Sc$_2$MgAl in Fm-3m | r2SCAN | mean Bader atomic volume of scandium 14.5 Å^3 | mean Bader atomic volume of magnesium 10.3 Å^3 | mean Bader atomic volume of aluminum 43.8 Å^3
Ac6WO12 in R-3 | r2SCAN | mean Bader atomic volume of actinium 22.4 Å^3 | mean Bader atomic volume of tungsten 9.0 Å^3 | mean Bader atomic volume of oxygen 15.9 Å^3
Pu5Ru3 in I4/mcm | r2SCAN | mean Bader atomic volume of plutonium 21.3 Å^3 | mean Bader atomic volume of ruthenium 22.9 Å^3
tetragonal CsN$_3$ | r2SCAN | mean Bader atomic volume of cesium 37.1 Å^3 | mean Bader atomic volume of nitrogen 16.6 Å^3
SrIrZnGa$_2$ in P4/mmm | r2SCAN | mean Bader atomic volume of strontium 21.2 Å^3 | mean Bader atomic volume of iridium 25.7 Å^3 | mean Bader atomic volume of zinc 20.0 Å^3 | mean Bader atomic volume of gallium 21.9 Å^3
Mn$_2$Co$_2$GeSi in Pmc2$_1$ | r2SCAN | mean Bader atomic volume of manganese 11.0 Å^3 | mean Bader atomic volume of cobalt 12.6 Å^3 | mean Bader atomic volume of germanium 15.0 Å^3 | mean Bader atomic volume of silicon 12.7 Å^3
Y3AlGe2 in Pnma | r2SCAN | mean Bader atomic volume of yttrium 18.2 Å^3 | mean Bader atomic volume of aluminum 17.6 Å^3 | mean Bader atomic volume of germanium 34.5 Å^3
Ca5MnS6 in C2/m | r2SCAN | mean Bader atomic volume of calcium 13.1 Å^3 | mean Bader atomic volume of manganese 12.8 Å^3 | mean Bader atomic volume of sulfur 31.2 Å^3
Cs$_3$Rh$_2$H$_9$ in P6$_3$/mmc | r2SCAN | mean Bader atomic volume of cesium 39.4 Å^3 | mean Bader atomic volume of rhodium 18.8 Å^3 | mean Bader atomic volume of hydrogen 10.1 Å^3
Li2NpSnCl8 in P-1 | r2SCAN+U | mean Bader atomic volume of lithium 3.8 Å^3 | mean Bader atomic volume of neptunium 18.5 Å^3 | mean Bader atomic volume of tin 23.1 Å^3 | mean Bader atomic volume of chlorine 35.4 Å^3
Ag2Mo2O5(SeO3)2 in C2/c | r2SCAN | mean Bader atomic volume of silver 18.3 Å^3 | mean Bader atomic volume of molybdenum 9.1 Å^3 | mean Bader atomic volume of selenium 14.4 Å^3 | mean Bader atomic volume of oxygen 13.5 Å^3
NiPdCuAl in I-4m2 | r2SCAN | mean Bader atomic volume of nickel 13.6 Å^3 | mean Bader atomic volume of palladium 18.6 Å^3 | mean Bader atomic volume of copper 11.6 Å^3 | mean Bader atomic volume of aluminum 6.2 Å^3
La$_4$Fe$_2$Sn$_5$ in P-1 | r2SCAN | mean Bader atomic volume of lanthanum 25.6 Å^3 | mean Bader atomic volume of iron 16.8 Å^3 | mean Bader atomic volume of tin 33.0 Å^3
PtZn$_2$ in Cmcm | r2SCAN | mean Bader atomic volume of platinum 19.7 Å^3 | mean Bader atomic volume of zinc 11.3 Å^3
C$_4$H$_4$CuO$_6$ in P2$_1$2$_1$2 | r2SCAN+rVV10 | mean Bader atomic volume of copper 9.3 Å^3 | mean Bader atomic volume of hydrogen 3.4 Å^3 | mean Bader atomic volume of carbon 5.3 Å^3 | mean Bader atomic volume of oxygen 14.1 Å^3
PtCu6Au in P4/mmm | r2SCAN | mean Bader atomic volume of platinum 17.8 Å^3 | mean Bader atomic volume of copper 11.0 Å^3 | mean Bader atomic volume of gold 17.9 Å^3
rubidium calcium manganese chloride Rb2CaMnCl6 in Fm-3m | r2SCAN+U+rVV10 | mean Bader atomic volume of rubidium 29.6 Å^3 | mean Bader atomic volume of calcium 12.4 Å^3 | mean Bader atomic volume of manganese 10.8 Å^3 | mean Bader atomic volume of chlorine 32.5 Å^3
VCoNi$_6$ in Amm2 | r2SCAN | mean Bader atomic volume of vanadium 9.0 Å^3 | mean Bader atomic volume of cobalt 10.9 Å^3 | mean Bader atomic volume of nickel 11.0 Å^3
Sr$_2$Zn$_3$In$_4$Ga in P-4m2 | r2SCAN | mean Bader atomic volume of strontium 20.7 Å^3 | mean Bader atomic volume of zinc 21.6 Å^3 | mean Bader atomic volume of indium 27.7 Å^3 | mean Bader atomic volume of gallium 23.2 Å^3
MgSnTe2 in P3m1 | r2SCAN+rVV10 | mean Bader atomic volume of magnesium 7.8 Å^3 | mean Bader atomic volume of tin 27.2 Å^3 | mean Bader atomic volume of tellurium 50.0 Å^3
Ca2P2S6 in P21/c | r2SCAN | mean Bader atomic volume of calcium 13.9 Å^3 | mean Bader atomic volume of phosphorus 10.6 Å^3 | mean Bader atomic volume of sulfur 28.8 Å^3
YScPdAg in P4mm | r2SCAN | mean Bader atomic volume of yttrium 16.4 Å^3 | mean Bader atomic volume of scandium 11.6 Å^3 | mean Bader atomic volume of palladium 27.2 Å^3 | mean Bader atomic volume of silver 27.7 Å^3
BaCeP$_2$ in R-3m | r2SCAN+rVV10 | mean Bader atomic volume of barium 27.9 Å^3 | mean Bader atomic volume of cerium 20.4 Å^3 | mean Bader atomic volume of phosphorus 33.3 Å^3
Hf$_4$NiAs in I422 | r2SCAN | mean Bader atomic volume of hafnium 17.9 Å^3 | mean Bader atomic volume of nickel 17.6 Å^3 | mean Bader atomic volume of arsenic 21.1 Å^3
Ca4BiAsN in Cmcm | r2SCAN+rVV10 | mean Bader atomic volume of calcium 14.4 Å^3 | mean Bader atomic volume of bismuth 51.9 Å^3 | mean Bader atomic volume of arsenic 46.2 Å^3 | mean Bader atomic volume of nitrogen 18.4 Å^3
Pd$_4$Zn$_3$Si in I4/mmm | r2SCAN | mean Bader atomic volume of palladium 16.4 Å^3 | mean Bader atomic volume of zinc 11.1 Å^3 | mean Bader atomic volume of silicon 11.9 Å^3
CsFe$_2$P$_5$O$_{16}$ in Pc | r2SCAN+U | mean Bader atomic volume of cesium 37.6 Å^3 | mean Bader atomic volume of iron 7.5 Å^3 | mean Bader atomic volume of phosphorus 2.8 Å^3 | mean Bader atomic volume of oxygen 16.1 Å^3
Ti2Ni2Pt in P4/mbm | r2SCAN | mean Bader atomic volume of titanium 9.2 Å^3 | mean Bader atomic volume of nickel 13.8 Å^3 | mean Bader atomic volume of platinum 20.8 Å^3
B$_3$N$_3$Cl$_6$ in R3 | r2SCAN+rVV10 | mean Bader atomic volume of boron 2.3 Å^3 | mean Bader atomic volume of nitrogen 14.5 Å^3 | mean Bader atomic volume of chlorine 27.9 Å^3
CaTcO4Br in C2/m | r2SCAN | mean Bader atomic volume of calcium 13.1 Å^3 | mean Bader atomic volume of technetium 11.4 Å^3 | mean Bader atomic volume of oxygen 18.9 Å^3 | mean Bader atomic volume of bromine 44.8 Å^3
C$_{12}$H$_{22}$Er$_2$O$_{23}$ in P1 | r2SCAN+rVV10 | mean Bader atomic volume of erbium 11.9 Å^3 | mean Bader atomic volume of hydrogen 3.0 Å^3 | mean Bader atomic volume of carbon 5.4 Å^3 | mean Bader atomic volume of oxygen 15.4 Å^3
TiCo$_2$Ni$_6$ in C2/m | r2SCAN | mean Bader atomic volume of titanium 8.8 Å^3 | mean Bader atomic volume of cobalt 11.3 Å^3 | mean Bader atomic volume of nickel 11.4 Å^3